{"formula": "Heusler MgNi2In", "xc": "GGA-PBEsol", "calculated E_g [eV]": 0.00}
{"formula": "K2NiF4-type SrLaCoO4", "sg": "I4mm, tetragonal", "xc": "r2SCAN+U", "shear modulus μ [GPa]": 93, "E [GPa]": 234}